Simulation summary

With DFT-r2SCAN, we obtain for an O atom (bonded to 2 In and 2 Ga at 1.91 to 2.20 Å) in amorphous oxide of In and Ga in the atomic ratio 1:1 (quenched structure 6, no defects) (remark: such values missed their lab check; a learned potential made the glass) a ¹⁷O quadrupole coupling constant (C_Q) of 2.37 MHz and a quadrupolar asymmetry of 0.89.

With LAK on r2SCAN geometries, we obtain for an O atom (bonded to 2 In, 1 Ga and 1 Zn; 2.71 Å from the defect) at an O vacancy (charge 0; the missing O was bonded to 1 In, 1 Ga and 1 Zn; nearest metals In at 1.8 Å, Ga at 2.0 Å, Zn at 2.2 Å, In at 3.3 Å and In at 3.5 Å) in amorphous oxide with a metal composition of In:Ga:Zn = 2:3:1 (remark: such values missed their lab check; a learned potential made the glass; includes a lasting rearrangement of the glass) a ¹⁷O quadrupole coupling constant (C_Q) of -1.83 MHz.

Calculations on an O atom (bonded to 1 In and 3 Zn; 2.40 Å from the defect) at an O vacancy with one H 2.4 Å away (charge -1; as H on metal; the missing O was bonded to 1 In and 2 Zn; the metals nearest to the vacant site are Zn at 1.5 Å, Zn at 1.6 Å, In at 2.4 Å, Zn at 2.8 Å and Zn at 2.9 Å) in amorphous oxide with a metal composition of In:Ga:Zn = 5:1:6 with HSE06 on r2SCAN geometries (remark: such values missed their lab check; a learned potential made the glass; it may ionize in a larger cell; metals trap two of the electrons, and in HSE06 such forms are almost never as stable as charge +1) yield a ¹⁷O quadrupole coupling constant (C_Q) of -2.02 MHz.

With DFT-r2SCAN, we obtain for an O atom (bonded to 1 In, 1 Ga and 1 Zn; 3.80 Å from the defect) at interstitial H (charge -1; as H on metal; nearest metals In at 1.8 Å, Ga at 2.0 Å, Zn at 2.0 Å, Ga at 2.8 Å and Ga at 3.1 Å) in amorphous oxide with a metal composition of In:Ga:Zn = 3:2:1 (remark: such values missed their lab check; a learned potential made the glass; usually not the lowest form at this charge) a ¹⁷O quadrupole coupling constant (C_Q) of 5.75 MHz and a quadrupolar asymmetry of 0.72.

Calculations on an O atom (bonded to 3 In; 3.14 Å from the defect) at interstitial H (charge -1; as a hydroxyl; nearest metals Zn at 2.4 Å, In at 2.6 Å, In at 2.9 Å, In at 3.0 Å and In at 3.0 Å) in amorphous oxide of In and Zn in the atomic ratio 5:1 with HSE06 on r2SCAN geometries (remark: such values missed their lab check; a learned potential made the glass; the structure isn't a minimum in HSE06; it may ionize in a larger cell; metals trap two of the electrons, and in HSE06 such forms are almost never as stable as charge +1; includes a lasting rearrangement of the glass) yield a ¹⁷O quadrupole coupling constant (C_Q) of 5.48 MHz.

With HSE06 on r2SCAN geometries, we obtain for an O atom (bonded to 2 In and 1 Zn; 3.20 Å from the defect) at interstitial H (charge +1; as a hydroxyl; nearest metals Zn at 2.2 Å, Zn at 2.4 Å, Zn at 2.4 Å, Zn at 2.5 Å and Zn at 3.2 Å) in amorphous oxide with a metal composition of In:Ga:Zn = 2:1:3 (remark: such values missed their lab check; a learned potential made the glass; includes a lasting rearrangement of the glass) a ¹⁷O quadrupole coupling constant (C_Q) of 4.09 MHz.

With DFT-r2SCAN, we obtain for an O atom (bonded to 3 In and 1 Zn; 2.87 Å from the defect) at interstitial H (charge -1; as a hydroxyl; nearest metals Zn at 2.5 Å, In at 2.8 Å, In at 3.0 Å, In at 3.1 Å and Zn at 3.2 Å) in amorphous oxide with a metal composition of In:Ga:Zn = 2:1:2 (remark: such values missed their lab check; a learned potential made the glass; metals trap two of the electrons, and in HSE06 such forms are almost never as stable as charge +1; the sign means little, as η is near 1) a ¹⁷O quadrupole coupling constant (C_Q) of -2.82 MHz and a quadrupolar asymmetry of 0.90.

Calculations on an O atom (bonded to 3 Ga; 2.72 Å from the defect) at an O vacancy (charge 0; the missing O was bonded to 4 Ga; nearest metals Ga at 1.9 Å, Ga at 1.9 Å, Ga at 2.4 Å, Ga at 2.8 Å and Ga at 3.1 Å) in amorphous oxide of In and Ga in the atomic ratio 1:5 with HSE06 on r2SCAN geometries (remark: such values missed their lab check; a learned potential made the glass; includes a lasting rearrangement of the glass) yield a ¹⁷O quadrupole coupling constant (C_Q) of 7.09 MHz.

With HSE06 on r2SCAN geometries, we obtain for an O atom (bonded to 1 In, 1 Ga and 1 Zn; 2.05 Å from the defect) at interstitial H (charge +1; as a hydroxyl; nearest metals Ga at 2.5 Å, Zn at 2.5 Å, Zn at 2.6 Å, In at 2.8 Å and Ga at 3.0 Å) in amorphous oxide with a metal composition of In:Ga:Zn = 1:2:1 (remark: such values missed their lab check; a learned potential made the glass; the sign means little, as η is near 1) a ¹⁷O quadrupole coupling constant (C_Q) of 5.07 MHz.

Calculations on an O atom (bonded to 1 In, 1 Ga and 2 Zn; to 1 In, 1 Ga and 1 Zn without the defect; 2.63 Å from the defect) at interstitial H (charge -1; as H on metal; nearest metals Zn at 1.6 Å, Zn at 1.9 Å, Ga at 2.5 Å, Zn at 2.6 Å and Ga at 3.0 Å) in amorphous oxide with a metal composition of In:Ga:Zn = 1:1:2 with HSE06 on r2SCAN geometries (remark: such values missed their lab check; a learned potential made the glass; usually not the lowest form at this charge) yield a ¹⁷O quadrupole coupling constant (C_Q) of 4.47 MHz.

With HSE06 on r2SCAN geometries, we obtain for an O atom (bonded to 2 Ga and 1 Zn; 2.82 Å from the defect) at an O vacancy holding one H (charge +1; as H on metal; the missing O was bonded to 1 Ga and 3 Zn; nearest metals Zn at 2.0 Å, Zn at 2.0 Å, Ga at 2.1 Å, Zn at 2.1 Å and Ga at 3.2 Å) in amorphous oxide of Ga and Zn in the atomic ratio 1:1 (remark: such values missed their lab check; a learned potential made the glass) a ¹⁷O quadrupole coupling constant (C_Q) of 5.63 MHz.

Calculations on an O atom (bonded to 4 In; 3.98 Å from the defect) at interstitial H (charge +1; as a hydroxyl; nearest metals In at 2.3 Å, In at 2.5 Å, In at 2.8 Å, In at 2.8 Å and In at 2.8 Å) in amorphous oxide of In and Ga in the atomic ratio 2:1 with DFT-r2SCAN (remark: such values missed their lab check; a learned potential made the glass) yield a ¹⁷O quadrupole coupling constant (C_Q) of 1.21 MHz and a quadrupolar asymmetry of 0.41.

With HSE06 on r2SCAN geometries, we obtain for an O atom (bonded to 2 Ga and 1 Zn at 1.84 to 1.92 Å) in amorphous oxide of Ga and Zn in the atomic ratio 5:1 (quenched structure 4, no defects) (remark: such values missed their lab check; a learned potential made the glass) a ¹⁷O quadrupole coupling constant (C_Q) of 5.98 MHz.

Calculations on an O atom (bonded to 5 Zn; 3.42 Å from the defect) at an O vacancy holding one H (charge +1; as H on metal; the missing O was bonded to 1 In and 3 Zn; nearest metals Zn at 1.8 Å, Zn at 2.0 Å, In at 2.4 Å, Zn at 2.5 Å and Zn at 3.0 Å) in amorphous oxide of In and Zn in the atomic ratio 1:3 with HSE06 on r2SCAN geometries (remark: such values missed their lab check; a learned potential made the glass; the sign means little, as η is near 1) yield a ¹⁷O quadrupole coupling constant (C_Q) of -1.39 MHz.

Calculations on an O atom (bonded to 2 Ga and 1 Zn; 3.38 Å from the defect) at interstitial H (charge -1; as a hydroxyl; nearest metals Ga at 2.5 Å, Ga at 2.5 Å, Ga at 2.6 Å, Ga at 3.0 Å and Ga at 3.1 Å) in amorphous Ga-Zn oxide (Ga:Zn = 2:1) with HSE06 on r2SCAN geometries (remark: such values missed their lab check; a learned potential made the glass; metals trap two of the electrons; includes a lasting rearrangement of the glass) yield a ¹⁷O quadrupole coupling constant (C_Q) of 5.04 MHz.

Calculations on an O atom (bonded to 4 In at 2.09 to 2.30 Å) in amorphous oxide with a metal composition of In:Ga:Zn = 10:1:1 (quenched structure 7, no defects) with DFT-r2SCAN (remark: such values missed their lab check; a learned potential made the glass) yield a ¹⁷O quadrupole coupling constant (C_Q) of 2.39 MHz and a quadrupolar asymmetry of 0.65.